When a two-dimensional structure of monoclinic ordered W0.5Mo0.5Te2 [Pm] (1-layer) is calculated with PBE+D3(BJ), the formation energy is 0.0 eV/atom.
We ran DFT-PBEsol on tetragonal Fe5Co2PtNi2 [P4mm] and found that its formation energy is 0.0 eV/atom.
When rhombohedral PbSnSTe [R3m] is calculated with DFT-PBEsol, the formation energy is -0.4 eV/atom.
We ran vdW-DF-cx on monoclinic HfSnS4 [C2/m] and found that its formation energy is -1.1 eV/atom.
We ran DFT-PBEsol on PtAuSn8 [C222] and found that its formation energy is -0.2 eV/atom.
When In2Ga2PSb3 [Cm] is calculated with PBEsol+D3(BJ) (remark: doubtful: it includes the strain energy of another functional's geometry), the formation energy is 0.0 eV/atom.
When monoclinic Sr4Ca4Sn3Ge [Pm] is calculated with RPBE+D3 (remark: doubtful: it includes the strain energy of another functional's geometry), the formation energy is -0.6 eV/atom.
When HfZrTi2Ge2Si6 [C2] is calculated with DFT-r2SCAN, the formation energy is -0.5 eV/atom.
We ran SevenNet-0 (machine-learned potential) on orthorhombic TaW [Cmmm] and found that its formation energy is -0.2 eV/atom.
When monoclinic ZrSnSe4 [P2/m] is calculated with PBE+D3(BJ), the formation energy is -0.8 eV/atom.
When orthorhombic Rb2AgSb [Cmcm] is calculated with DFT-r2SCAN (remark: doubtful: it includes the strain energy of another functional's geometry), the formation energy is -0.5 eV/atom.
We ran DFT-PBEsol on trigonal Ti3Nb3Al2C4 [P3m1] and found that its formation energy is -0.8 eV/atom.
When a two-dimensional structure of Sn2Pt2Se5S3 is calculated with PET-OMAD-S (machine-learned potential), the formation energy is -0.4 eV/atom.
When cubic Zr4C3N [Pm-3m] is calculated with rVV10 (remark: doubtful: it includes the strain energy of another functional's geometry), the formation energy is -1.2 eV/atom.
When In2GaAlP4 [Cm] is calculated with DFT-PBEsol, the formation energy is -0.3 eV/atom.
When RuO2 [I41/amd] is calculated with MACE-MPA-0 (machine-learned potential), the formation energy is -1.0 eV/atom. Measurements on RuO2 (P42/mnm) find a formation enthalpy of -305 kJ/mol.